First-principles data

formula & case & method & remark & quadrupole coupling C_Q of ⁷¹Ga [MHz] & field-gradient asymmetry η \\
\hline
InGaZnO$_4$ (amorphous, low density, 4.75 g/cm³) & Ga atom (with a share of the trapped electrons; neighbours O at 1.83, 1.93 and 2.04 Å; nearest metal In at 2.81 Å; 1.52 Å from the defect) at an O vacancy (charge 0; the missing O was bonded to 1 In and 2 Ga; nearest metals Ga at 1.5 Å, In at 1.9 Å, Ga at 2.7 Å, Zn at 3.2 Å and Zn at 3.3 Å) & DFT (r2SCAN) & such values missed their lab check; a learned potential made the glass & 25.4 & 0.77 \\